{"compound": "Co1 V1", "space_group": "Pm-3m, No. 221", "method": "SCAN", "mean Fermi velocity [10⁵ m/s]": 3.193, "spin polarisation near the Fermi level [%]": 50.86, "largest spin moment on one atom [μB]": 1.548}
{"compound": "MgNbPt2", "space_group": "P4/mmm", "method": "SCAN+rVV10", "remark": "doubtful", "mean Fermi velocity [10⁵ m/s]": 6.667}
{"compound": "alpha-Ta2C", "space_group": "P-3m1", "system": "+2.25% shear strain between [1-100] and [0001]", "method": "DFT (PBEsol)", "mean Fermi velocity [10⁵ m/s]": 4.030, "energy relative to the unstrained cell [meV/atom]": 2.749, "shear stress [GPa]": 2.737}
{"compound": "Hg1 Se1 Sn1 Te1", "space_group": "Amm2, No. 38", "method": "r2SCAN+rVV10", "remark": "doubtful", "mean Fermi velocity [10⁵ m/s]": 10.11}
{"compound": "NiAs-type zirconium monotelluride", "method": "DFT (PBEsol)", "remark": "doubtful", "mean Fermi velocity [10⁵ m/s]": 3.533}
{"compound": "L12 VPd3", "method": "AM05", "remark": "doubtful", "mean Fermi velocity [10⁵ m/s]": 2.102}
{"compound": "Fe3 Pt1", "space_group": "P4/mmm, No. 123", "method": "OFR2", "remark": "doubtful", "mean Fermi velocity [10⁵ m/s]": 2.614}
{"compound": "ordered Ta0.5Nb0.5C", "space_group": "P-6m2, No. 187", "method": "MS0", "remark": "doubtful", "mean Fermi velocity [10⁵ m/s]": 4.637}
{"compound": "Cu1 Sc3", "space_group": "Pm-3m, No. 221", "method": "DFT (PBEsol)", "mean Fermi velocity [10⁵ m/s]": 1.325}
{"compound": "Al2 Ca1 Sb1", "space_group": "P4/mmm, No. 123", "method": "r2SCAN+SOC", "remark": "doubtful", "mean Fermi velocity [10⁵ m/s]": 7.511}
{"compound": "FeAu", "space_group": "R-3m", "method": "GAM", "remark": "doubtful", "mean Fermi velocity [10⁵ m/s]": 3.801}
{"compound": "Fe1 Mg1 Sc2", "space_group": "P4/mmm, No. 123", "method": "DFT-LDA", "remark": "doubtful", "mean Fermi velocity [10⁵ m/s]": 3.475}
{"compound": "MoZrN2", "space_group": "P-6m2", "method": "MS-PBEl", "remark": "doubtful", "mean Fermi velocity [10⁵ m/s]": 2.693}
{"compound": "RuPtAgAl", "space_group": "F-43m", "method": "AM05", "mean Fermi velocity [10⁵ m/s]": 2.377, "spin polarisation near the Fermi level [%]": -16.74, "largest spin moment on one atom [μB]": 0.450}
{"compound": "Ga1 Mn1 Pd2", "space_group": "Fm-3m, No. 225", "system": "under 20 GPa", "method": "WC", "mean Fermi velocity [10⁵ m/s]": 6.689, "largest spin moment on one atom [μB]": 3.959}
{"compound": "B19 VPt", "system": "[100] axis strained uniaxially by +2.4%", "method": "DFT-LDA", "mean Fermi velocity [10⁵ m/s]": 3.232, "energy relative to the unstrained cell [meV/atom]": 9.982, "uniaxial stress, positive in tension [GPa]": 9.405}
{"compound": "PtTe2", "space_group": "P-3m1", "system": "+1% biaxial strain in the (0001) plane", "method": "hybrid DFT (HSE06)", "remark": "doubtful", "mean Fermi velocity [10⁵ m/s]": 5.609}
{"compound": "TaMoW2", "space_group": "Fm-3m", "method": "hybrid DFT (HSE06)", "remark": "doubtful", "mean Fermi velocity [10⁵ m/s]": 9.605}
{"compound": "Ag1 Pt1 Sr2", "space_group": "R3m, No. 160", "method": "DFT (PBEsol)", "remark": "doubtful", "mean Fermi velocity [10⁵ m/s]": 4.555}
{"compound": "Hf2 Sn1", "space_group": "I4/mmm, No. 139", "system": "+1.5% (001) biaxial strain", "method": "hybrid DFT (HSE06)", "mean Fermi velocity [10⁵ m/s]": 4.339, "energy relative to the unstrained cell [meV/atom]": 6.566, "mean in-plane stress, positive in tension [GPa]": 3.240}
{"compound": "Au2 Cu1 In1", "space_group": "P4/mmm, No. 123", "system": "at the lattice parameters of Ni2CuIn", "method": "DFT (PBEsol)", "remark": "doubtful", "mean Fermi velocity [10⁵ m/s]": 12.52}
{"compound": "Cd1 Pd1", "space_group": "Pm-3m, No. 221", "method": "rSCAN", "remark": "doubtful", "mean Fermi velocity [10⁵ m/s]": 8.371}
{"compound": "Bi1 Li1", "space_group": "P63/mmc, No. 194", "method": "vdW-DF-C09", "mean Fermi velocity [10⁵ m/s]": 6.525}
{"compound": "Ni1 Pt1", "space_group": "Pmmn, No. 59", "method": "DFT (r2SCAN)", "remark": "doubtful", "mean Fermi velocity [10⁵ m/s]": 3.211}
{"compound": "In2CuSn", "space_group": "Fm-3m", "system": "at 4 GPa", "method": "DFT (r2SCAN)", "remark": "doubtful", "mean Fermi velocity [10⁵ m/s]": 8.727}
{"compound": "Au1 Cu1 In1 Zr1", "space_group": "F-43m, No. 216", "method": "hybrid DFT (HSE06)", "remark": "doubtful", "mean Fermi velocity [10⁵ m/s]": 7.737}
{"compound": "barium digermanide", "space_group": "P6/mmm, No. 191", "method": "SOGGA11", "remark": "doubtful", "mean Fermi velocity [10⁵ m/s]": 5.028}
{"compound": "Au1 Sb1 Te2", "space_group": "Cmmm, No. 65", "method": "hybrid DFT (HSE06)", "remark": "doubtful", "mean Fermi velocity [10⁵ m/s]": 10.54}
{"compound": "Ge1 In2", "space_group": "Fm-3m, No. 225", "method": "DFT (r2SCAN)", "mean Fermi velocity [10⁵ m/s]": 8.948}
{"compound": "Ag1 Sn1 Sr1", "space_group": "P-6m2, No. 187", "method": "r2SCAN+D3(BJ)-ATM", "remark": "doubtful", "mean Fermi velocity [10⁵ m/s]": 8.773}
{"compound": "Au1 Ni1 Sn2", "space_group": "P3m1, No. 156", "system": "at the lattice parameters of AuNiIn2", "method": "DFT (PBEsol)", "remark": "doubtful", "mean Fermi velocity [10⁵ m/s]": 5.987}
{"compound": "Co1 Ir2 Zr1", "space_group": "P4/mmm, No. 123", "system": "-3.6% (100) biaxial strain", "method": "WC", "mean Fermi velocity [10⁵ m/s]": 4.051}